Calculations on a nanosheet of HfSn3Se8 (in-plane strain: +1%, biaxial) with PBEsol (remark: doubtful) yield an electronic density of states near the Fermi level (within about 0.2 eV) of 0.086 states/eV per atom. Calculations on Ba2Hf2As3Br3 (space group P-6m2) with PET-OMat-S (machine-learned potential) yield an enthalpy of formation of -1.2 eV atom⁻¹.